Formula; Space group; Functional; ω_p [eV]; rms electron group velocity at E_F [×10⁵ m/s]; Product of resistivity and mean free path [×10⁻¹⁶ Ω m²]; Smallest principal plasma frequency [eV]; Maximum plasma energy ħω_p [eV]; Resistivity–mean free path product along the best axis [×10⁻¹⁶ Ω m²]
Ca2Cu5Zn4; Fmmm, orthorhombic; r2SCAN meta-GGA; 5.13; 6.37; 13.4; 4.65; 5.94; 10.4
NbAgAu; P4/nmm, tetragonal; r2SCAN meta-GGA; 5.02; 6.92; 14.6; 4.04; 5.45; 12.5
ScCo6Si4; P-6m2; r2SCAN meta-GGA; 2.15; 2.16; 24.9; 2.04; 2.35; 22.6
Fe5Pt6Ge; Immm; r2SCAN meta-GGA; 4.69; 4.52; 13.6; 4.25; 5.43; 11.5
V4SiSb2; I4/mcm, tetragonal; r2SCAN meta-GGA; 1.87; 1.90; 28.9; 1.59; 2.32; 17.9
Ta4Ir5Ga; Pmmm, orthorhombic; r2SCAN meta-GGA; 5.86; 5.62; 8.84; 3.42; 7.13; 5.89
Ce2SbO2; I4/mmm, tetragonal; r2SCAN meta-GGA; 2.52; 1.89; 25.6; 0.89; 3.02; 19.9
Nd2Zn15Ge2; R-3m, rhombohedral; r2SCAN meta-GGA; 4.05; 6.73; 22.1; 4.05; 4.07; 21.9